First-principles data

hybrid DFT (HSE06) predicts that Li$_4$InBr$_5$ in #156 has a calculated minimum vertical gap between the valence and conduction bands of 2.41 eV and a calculated band gap including spin-orbit coupling of 2.08 eV.

DFT (r2SCAN) gives PdAg$_2$Au$_9$ in #123 a bulk elastic modulus of 146 GPa.

DFT (r2SCAN) gives Na$_2$S (sodium sulphide) in #194 a n(S 3p) per atom summed over filled states of 5.4 and a centre of gravity of the occupied S 3p states with respect to the top of the valence band of -1.38 eV.

r²SCAN+rVV10 gives SrPd$_2$Bi in #166 a spectral reflectance R(λ) at 450 nm of 31 %, a spectral reflectance R(λ) at 550 nm of 48 %, a spectral reflectance R(λ) at 633 nm of 55 % and a spectral reflectance R(λ) at 650 nm of 56 %.

DFT (r2SCAN) gives V4Mn3Ni in Pmmm an average Bader volume per V atom of 11.2 Å3, an average Bader volume per Mn atom of 14.6 Å3 and an average Bader volume per Ni atom of 15.0 Å3.

DFT (r2SCAN) predicts that Fe$_2$Ni$_3$Pd$_3$ in #47 has a logarithmic volume derivative of the magnetic moment of 0.36 and a modulus of hydrostatic compression of 195 GPa.

r²SCAN+U predicts that RbCr$_4$O$_8$ in #87 has an avg. Bader charge (Rb) of 0.88 e, an avg. Bader charge (Cr) of 2.02 e and an avg. Bader charge (O) of -1.12 e.

DFT (r2SCAN) gives LiIn(CN$_2$)$_2$ in #60 a volume per atom of 12 Å3/atom.